Relaxed structures from a DFT study of Re on Si's site at the perfect 60° dislocation in Si (Fd-3m)

They can include metastable forms and reference structures, such as a clean host or a free molecule. Learned potentials proposed many of the starting structures, and made any amorphous part.

The defect in the dipole's cell (ReSi575, net moment 1 μB), relaxed in r2SCAN:
576
Lattice="18.2425 -18.9558 -1.0481 21.6862 18.9558 0.6063 0 0 15.3992" pbc="T T T"
Si 23.845 -0.386 -0.211
Si 25.991 0.451 -0.223
Si 17.627 -2.763 -0.068
Si 19.814 -16.203 0.02
Si 22.101 -15.403 0.028
Si 20.054 -6.718 0.048
Si 22.266 -5.917 0.043
Si 15.477 -3.601 0.005
Si 22.115 -3.551 -0.046
Si 24.322 -2.721 -0.03
Si 15.46 -15.429 0.094
Si 22.271 -13.034 0.075
Si 24.545 -12.271 0.111
Si 17.838 -12.249 0.098
Si 17.891 -9.888 0.112
Si 24.593 -9.875 0.105
Si 20.103 -9.082 0.083
Si 13.494 -6.841 0.149
Si 26.841 -6.65 0.11
Si 15.637 -5.955 0.088
Si 29.075 -3.324 0.122
Si 11.296 -3.178 0.144
Si 15.629 -13.076 0.15
Si 13.529 -9.163 0.183
Si 26.848 -9.075 0.161
Si 29.091 -5.771 0.17
Si 11.327 -9.907 0.35
Si 10.888 -0.929 0.332
Si 31.485 -2.67 0.365
Si 9.127 -6.143 0.487
Si 38.772 -0.425 0.53
Si 6.912 -6.786 0.608
Si 9.141 -3.857 0.591
Si 32.057 -0.35 0.581
Si 34.374 0.443 0.615
Re 29.712 0.672 0.718
Si 4.985 -2.75 0.761
Si 34.909 2.764 0.772
Si 30.802 3.742 0.943
Si 33.001 6.734 0.895
Si 5.426 -0.414 0.976
Si 7.702 0.308 1.043
Si 1.128 0.411 0.984
Si 30.785 6.059 1.009
Si 8.396 2.617 1.135
Si 28.598 9.864 1.143
Si 28.705 2.802 1.216
Si 10.84 3.288 1.338
Si 10.84 5.742 1.291
Si 26.455 6.79 1.315
Si 13.086 9.057 1.309
Si 26.406 9.114 1.298
Si 24.486 3.569 1.442
Si 17.679 5.909 1.423
Si 24.308 5.921 1.376
Si 13.094 6.631 1.352
Si 19.891 6.706 1.418
Si 19.838 9.069 1.396
Si 15.342 9.858 1.371
Si 22.049 9.872 1.371
Si 22.095 12.232 1.397
Si 15.387 12.253 1.375
Si 17.66 13.019 1.418
Si 24.302 13.06 1.35
Si 24.453 15.413 1.424
Si 15.625 2.723 1.484
Si 22.328 2.747 1.515
Si 17.834 3.544 1.499
Si 17.82 15.389 1.475
Si 20.107 16.186 1.485
Si 27.544 -0.121 1.559
Si 13.976 -0.459 1.669
Si 20.552 -0.409 1.708
Si 16.115 0.386 1.652
Si 22.732 0.406 1.702
Si 18.763 -3.563 1.872
Si 25.588 -3.437 1.92
Si 14.376 -2.809 1.924
Si 20.947 -2.756 1.856
Si 16.515 -16.235 1.988
Si 18.754 -15.397 1.956
Si 18.931 -13.034 2.01
Si 21.171 -12.23 2
Si 21.228 -9.859 2.007
Si 16.8 -9.089 2.041
Si 23.468 -9.063 2.019
Si 16.742 -6.738 2.013
Si 23.441 -6.675 1.977
Si 18.927 -5.923 1.964
Si 25.68 -5.841 2.009
Si 12.362 -3.907 2.048
Si 27.847 -2.515 1.969
Si 14.583 -12.245 2.085
Si 14.617 -9.912 2.105
Si 27.974 -9.921 2.105
Si 30.227 -6.62 2.127
Si 12.433 -6.19 2.127
Si 32.517 -5.883 2.248
Si 10.234 -9.169 2.311
Si 32.633 -3.494 2.297
Si 10.228 -6.868 2.37
Si 34.978 -2.759 2.36
Si 35.47 -0.424 2.473
Si 37.748 0.385 2.469
Si 5.863 -5.966 2.555
Si 8.12 -2.952 2.551
Si 5.934 -3.639 2.654
Si 31.065 0.79 2.661
Si 33.973 3.651 2.736
Si 10.841 -0.898 2.777
Si 34.064 5.972 2.802
Si 2.175 -0.4 2.908
Si 4.466 0.404 2.943
Si 31.773 2.999 2.888
Si 8.562 -0.67 2.963
Si 4.947 2.741 3
Si 29.721 6.812 2.974
Si 29.698 9.117 3.035
Si 7.295 3.464 3.062
Si 7.418 5.856 3.092
Si 27.724 3.594 3.237
Si 27.587 5.949 3.18
Si 9.708 6.598 3.193
Si 11.963 9.902 3.215
Si 25.316 9.921 3.214
Si 12.148 2.623 3.317
Si 14.286 5.875 3.298
Si 21.013 5.913 3.347
Si 16.521 6.689 3.335
Si 23.199 6.719 3.298
Si 16.482 9.069 3.305
Si 23.141 9.074 3.286
Si 18.72 9.858 3.321
Si 18.77 12.227 3.339
Si 25.346 12.25 3.258
Si 21.011 13.027 3.333
Si 19.001 2.748 3.442
Si 25.597 2.768 3.375
Si 14.396 3.492 3.373
Si 21.186 3.554 3.419
Si 21.182 15.388 3.398
Si 23.426 16.217 3.377
Si 12.689 0.304 3.497
Si 26.234 0.468 3.522
Si 17.227 -0.422 3.618
Si 24.02 -0.376 3.608
Si 19.392 0.401 3.601
Si 15.491 -3.598 3.849
Si 22.126 -3.543 3.798
Si 17.639 -2.764 3.787
Si 24.344 -2.726 3.811
Si 19.816 -16.199 3.871
Si 15.486 -15.423 3.93
Si 22.1 -15.394 3.877
Si 22.272 -13.027 3.923
Si 17.847 -12.245 3.945
Si 20.107 -9.077 3.93
Si 20.06 -6.712 3.892
Si 15.644 -5.951 3.943
Si 22.274 -5.911 3.887
Si 11.217 -2.999 3.857
Si 15.638 -13.069 3.988
Si 24.546 -12.262 3.957
Si 17.895 -9.884 3.959
Si 24.597 -9.867 3.952
Si 26.852 -9.066 4.008
Si 26.849 -6.636 3.958
Si 29.1 -5.746 4.021
Si 29.102 -3.288 3.959
Si 13.547 -9.173 4.063
Si 13.515 -6.864 4.054
Si 11.341 -9.89 4.209
Si 31.527 -2.643 4.219
Si 9.134 -6.1 4.322
Si 32.182 -0.331 4.341
Si 6.921 -6.764 4.446
Si 9.132 -3.801 4.414
Si 38.785 -0.43 4.385
Si 34.474 0.416 4.411
Si 5.008 -2.75 4.627
Si 34.952 2.747 4.606
Si 1.118 0.416 4.829
Si 30.796 3.845 4.85
Si 33.018 6.762 4.761
Si 5.522 -0.425 4.867
Si 30.798 6.13 4.892
Si 7.869 0.288 4.98
Si 8.428 2.624 4.995
Si 28.602 9.882 4.982
Si 10.847 5.747 5.145
Si 26.454 6.802 5.073
Si 26.408 9.125 5.099
Si 10.855 3.296 5.196
Si 24.31 5.928 5.211
Si 13.098 6.635 5.204
Si 13.089 9.06 5.16
Si 19.837 9.071 5.246
Si 15.344 9.859 5.223
Si 22.05 9.874 5.218
Si 22.095 12.235 5.248
Si 15.391 12.252 5.229
Si 24.306 13.06 5.207
Si 15.613 2.725 5.33
Si 22.319 2.748 5.349
Si 28.72 2.959 5.276
Si 17.829 3.54 5.346
Si 24.469 3.575 5.281
Si 17.675 5.907 5.272
Si 19.889 6.705 5.268
Si 17.663 13.016 5.268
Si 17.827 15.383 5.326
Si 24.465 15.415 5.286
Si 20.109 16.183 5.334
Si 13.842 -0.502 5.491
Si 20.586 -0.408 5.519
Si 16.009 0.376 5.483
Si 22.765 0.409 5.482
Si 27.278 -0.312 5.604
Si 18.769 -3.566 5.723
Si 20.954 -2.757 5.7
Si 16.517 -16.232 5.84
Si 18.756 -15.401 5.812
Si 23.423 -6.699 5.827
Si 18.937 -5.924 5.813
Si 12.291 -3.733 5.811
Si 25.553 -3.5 5.774
Si 14.379 -2.809 5.76
Si 27.801 -2.63 5.834
Si 18.929 -13.039 5.862
Si 14.6 -12.267 5.937
Si 21.168 -12.238 5.852
Si 21.221 -9.869 5.857
Si 16.806 -9.09 5.892
Si 23.459 -9.08 5.869
Si 16.752 -6.735 5.862
Si 12.387 -6.058 5.943
Si 25.658 -5.883 5.863
Si 14.634 -9.942 5.963
Si 27.975 -9.914 5.953
Si 30.23 -6.611 5.976
Si 32.521 -5.878 6.101
Si 32.647 -3.49 6.148
Si 10.239 -9.136 6.156
Si 10.221 -6.835 6.213
Si 34.989 -2.761 6.214
Si 35.495 -0.429 6.321
Si 37.765 0.384 6.328
Si 31.401 0.66 6.301
Si 5.881 -5.963 6.409
Si 8.181 -2.953 6.423
Si 29.114 0.877 6.39
Si 5.977 -3.632 6.517
Si 34.01 3.637 6.565
Si 34.08 5.962 6.649
Si 2.149 -0.397 6.745
Si 31.827 2.948 6.676
Si 4.423 0.415 6.757
Si 4.945 2.746 6.842
Si 29.701 6.871 6.836
Si 8.759 -0.727 6.921
Si 7.295 3.479 6.902
Si 7.417 5.867 6.937
Si 29.697 9.167 6.889
Si 27.502 6.166 7.029
Si 9.707 6.606 7.041
Si 27.568 3.882 7.071
Si 14.284 5.868 7.15
Si 23.206 6.725 7.141
Si 23.145 9.078 7.132
Si 11.964 9.908 7.064
Si 25.332 9.895 7.056
Si 25.363 12.235 7.104
Si 12.152 2.593 7.175
Si 25.557 2.789 7.218
Si 14.395 3.482 7.227
Si 21.02 5.913 7.192
Si 16.519 6.686 7.186
Si 16.48 9.066 7.156
Si 18.719 9.857 7.172
Si 18.767 12.226 7.192
Si 21.007 13.025 7.184
Si 23.41 16.219 7.222
Si 19 2.747 7.287
Si 21.185 3.552 7.264
Si 21.172 15.386 7.25
Si 17.227 -0.418 7.423
Si 12.75 0.278 7.42
Si 19.406 0.399 7.413
Si 25.971 0.439 7.431
Si 23.83 -0.401 7.471
Si 22.11 -3.558 7.649
Si 17.63 -2.76 7.628
Si 19.822 -16.204 7.726
Si 22.106 -15.404 7.731
Si 20.052 -6.72 7.746
Si 22.263 -5.923 7.739
Si 15.48 -3.594 7.702
Si 24.318 -2.737 7.659
Si 15.484 -15.43 7.787
Si 15.639 -13.078 7.847
Si 22.273 -13.034 7.775
Si 24.547 -12.27 7.811
Si 17.845 -12.248 7.797
Si 17.893 -9.888 7.81
Si 24.594 -9.875 7.804
Si 20.103 -9.083 7.781
Si 13.501 -6.827 7.848
Si 26.843 -6.648 7.811
Si 15.644 -5.947 7.786
Si 29.093 -3.306 7.824
Si 11.296 -3.174 7.844
Si 13.542 -9.145 7.881
Si 26.85 -9.074 7.86
Si 29.096 -5.759 7.877
Si 10.887 -0.926 8.031
Si 11.342 -9.873 8.05
Si 31.531 -2.636 8.065
Si 9.126 -6.138 8.188
Si 32.22 -0.329 8.223
Si 6.91 -6.777 8.311
Si 9.141 -3.853 8.291
Si 38.783 -0.429 8.258
Si 34.493 0.399 8.266
Si 4.983 -2.752 8.461
Si 34.952 2.735 8.453
Si 30.797 3.849 8.621
Si 33.026 6.778 8.593
Si 5.42 -0.415 8.678
Si 7.698 0.307 8.744
Si 1.134 0.409 8.7
Si 30.813 6.135 8.71
Si 29.031 0.919 8.839
Si 8.394 2.617 8.834
Si 28.593 9.875 8.85
Si 28.632 3.17 8.976
Si 10.84 3.288 9.037
Si 10.84 5.742 8.99
Si 26.426 6.832 8.995
Si 13.087 9.058 9.008
Si 26.392 9.145 8.989
Si 24.304 13.054 9.046
Si 24.447 3.583 9.133
Si 17.681 5.91 9.12
Si 24.291 5.936 9.071
Si 13.095 6.632 9.052
Si 19.894 6.707 9.114
Si 19.839 9.071 9.094
Si 15.344 9.857 9.075
Si 22.051 9.874 9.067
Si 22.095 12.234 9.096
Si 15.39 12.252 9.083
Si 17.663 13.017 9.124
Si 24.451 15.409 9.124
Si 15.627 2.724 9.182
Si 22.299 2.748 9.209
Si 17.836 3.544 9.195
Si 17.825 15.386 9.188
Si 20.11 16.184 9.194
Si 16.121 0.387 9.345
Si 13.98 -0.456 9.365
Si 20.523 -0.416 9.391
Si 27.164 -0.301 9.394
Si 22.692 0.404 9.376
Si 18.756 -3.568 9.57
Si 25.536 -3.499 9.622
Si 14.378 -2.806 9.623
Si 20.939 -2.761 9.55
Si 16.516 -16.24 9.691
Si 18.753 -15.402 9.66
Si 18.927 -13.04 9.712
Si 21.166 -12.239 9.701
Si 21.219 -9.871 9.706
Si 16.796 -9.096 9.74
Si 23.456 -9.082 9.719
Si 16.739 -6.743 9.712
Si 23.418 -6.701 9.677
Si 18.923 -5.928 9.663
Si 25.652 -5.885 9.711
Si 12.364 -3.902 9.747
Si 27.775 -2.61 9.675
Si 14.576 -12.259 9.778
Si 14.612 -9.922 9.802
Si 27.972 -9.924 9.805
Si 30.225 -6.625 9.829
Si 12.436 -6.185 9.826
Si 10.237 -9.157 10.012
Si 32.512 -5.882 9.954
Si 32.622 -3.491 10.003
Si 31.121 0.714 10.019
Si 10.23 -6.858 10.072
Si 34.967 -2.761 10.071
Si 35.443 -0.425 10.208
Si 37.73 0.382 10.198
Si 5.863 -5.964 10.26
Si 8.121 -2.951 10.252
Si 5.934 -3.637 10.356
Si 33.953 3.618 10.387
Si 10.844 -0.896 10.476
Si 31.751 2.933 10.487
Si 34.056 5.949 10.487
Si 2.172 -0.404 10.624
Si 8.564 -0.669 10.663
Si 4.464 0.402 10.651
Si 4.946 2.739 10.704
Si 29.717 6.829 10.681
Si 29.699 9.132 10.742
Si 7.295 3.462 10.763
Si 7.417 5.854 10.793
Si 27.534 6.085 10.901
Si 9.707 6.596 10.893
Si 11.962 9.897 10.914
Si 25.312 9.925 10.922
Si 12.15 2.623 11.016
Si 27.604 3.773 10.965
Si 14.289 5.873 10.996
Si 21.008 5.915 11.047
Si 16.525 6.687 11.035
Si 23.191 6.727 11
Si 16.485 9.067 11.006
Si 23.137 9.08 10.987
Si 18.723 9.857 11.023
Si 18.772 12.226 11.045
Si 25.345 12.253 10.962
Si 21.013 13.025 11.037
Si 18.995 2.747 11.144
Si 25.538 2.801 11.072
Si 14.399 3.491 11.073
Si 21.178 3.557 11.124
Si 21.181 15.386 11.107
Si 23.426 16.212 11.082
Si 12.694 0.305 11.195
Si 17.224 -0.423 11.317
Si 23.869 -0.397 11.321
Si 19.388 0.4 11.3
Si 26.016 0.479 11.282
Si 15.491 -3.6 11.549
Si 22.103 -3.557 11.499
Si 17.638 -2.766 11.487
Si 24.314 -2.738 11.513
Si 19.808 -16.202 11.577
Si 15.46 -15.433 11.619
Si 22.094 -15.398 11.581
Si 22.267 -13.032 11.625
Si 17.837 -12.253 11.644
Si 20.099 -9.086 11.63
Si 20.048 -6.721 11.593
Si 15.643 -5.954 11.642
Si 22.261 -5.924 11.588
Si 11.219 -2.997 11.558
Si 15.625 -13.077 11.685
Si 24.541 -12.27 11.658
Si 17.887 -9.891 11.659
Si 24.589 -9.877 11.653
Si 26.845 -9.081 11.709
Si 26.83 -6.657 11.66
Si 29.079 -5.776 11.722
Si 29.052 -3.33 11.665
Si 13.546 -9.177 11.76
Si 13.514 -6.867 11.753
Si 11.34 -9.895 11.904
Si 31.458 -2.66 11.911
Si 9.136 -6.098 12.025
Si 31.92 -0.31 12
Si 9.134 -3.799 12.115
Si 38.757 -0.428 12.111
Si 34.308 0.423 12.099
Si 6.923 -6.762 12.152
Si 5.01 -2.75 12.329
Si 34.917 2.734 12.278
Si 33.019 6.754 12.445
Si 1.101 0.414 12.543
Si 30.821 3.795 12.489
Si 5.529 -0.425 12.568
Si 30.809 6.093 12.572
Si 7.874 0.288 12.681
Si 8.43 2.623 12.695
Si 28.603 9.883 12.693
Si 10.847 5.745 12.845
Si 26.431 6.84 12.824
Si 26.399 9.153 12.826
Si 28.691 3.065 12.876
Si 10.857 3.295 12.896
Si 24.296 5.943 12.919
Si 13.099 6.631 12.902
Si 13.089 9.055 12.858
Si 19.838 9.068 12.949
Si 15.344 9.856 12.923
Si 22.05 9.872 12.923
Si 15.389 12.249 12.929
Si 24.308 13.056 12.913
Si 15.614 2.723 13.032
Si 24.454 3.592 12.997
Si 17.676 5.904 12.975
Si 19.89 6.703 12.972
Si 22.097 12.233 12.951
Si 17.66 13.018 12.973
Si 17.815 15.388 13.036
Si 24.469 15.411 12.99
Si 20.1 16.184 13.041
Si 22.307 2.753 13.06
Si 17.83 3.537 13.051
Si 13.845 -0.503 13.192
Si 20.554 -0.411 13.238
Si 27.115 -0.351 13.244
Si 16.012 0.375 13.187
Si 22.718 0.41 13.222
Si 18.764 -3.569 13.426
Si 20.947 -2.758 13.407
Si 16.481 -16.234 13.538
Si 18.733 -15.406 13.511
Si 23.413 -6.706 13.529
Si 18.932 -5.928 13.516
Si 12.291 -3.738 13.512
Si 25.529 -3.507 13.477
Si 14.379 -2.812 13.461
Si 27.771 -2.639 13.536
Si 18.918 -13.044 13.562
Si 14.592 -12.271 13.635
Si 21.16 -12.243 13.552
Si 21.214 -9.874 13.557
Si 16.802 -9.093 13.592
Si 23.453 -9.086 13.57
Si 16.748 -6.739 13.564
Si 12.386 -6.063 13.643
Si 25.646 -5.891 13.564
Si 14.629 -9.946 13.663
Si 27.972 -9.92 13.655
Si 30.223 -6.626 13.674
Si 32.509 -5.879 13.794
Si 32.614 -3.487 13.838
Si 10.239 -9.148 13.854
Si 10.221 -6.844 13.912
Si 34.953 -2.752 13.915
Si 28.822 0.995 13.927
Si 35.35 -0.402 14.029
Si 37.679 0.39 14.033
Si 31.258 0.705 14.046
Si 5.881 -5.962 14.112
Si 8.183 -2.952 14.124
Si 5.979 -3.631 14.218
Si 34.01 3.634 14.241
Si 34.071 5.957 14.342
Si 2.156 -0.398 14.442
Si 31.828 2.953 14.366
Si 4.428 0.415 14.455
Si 4.946 2.746 14.543
Si 29.712 6.835 14.527
Si 8.763 -0.728 14.621
Si 7.295 3.478 14.602
Si 7.416 5.865 14.638
Si 29.704 9.138 14.586
Si 27.518 6.128 14.743
Si 9.707 6.602 14.741
Si 27.625 3.836 14.825
Si 23.145 9.077 14.84
Si 11.962 9.898 14.762
Si 25.331 9.9 14.782
Si 25.363 12.238 14.817
Si 12.152 2.591 14.876
Si 25.577 2.789 14.905
Si 14.394 3.481 14.928
Si 14.283 5.866 14.85
Si 21.019 5.911 14.9
Si 16.518 6.683 14.887
Si 23.205 6.724 14.856
Si 16.48 9.064 14.855
Si 18.718 9.854 14.872
Si 18.768 12.223 14.891
Si 21.007 13.022 14.884
Si 21.174 15.383 14.948
Si 23.412 16.219 14.921
Si 19.002 2.745 14.995
Si 21.188 3.551 14.979
Si 17.223 -0.421 15.135
Si 12.751 0.277 15.121
Si 19.401 0.398 15.136
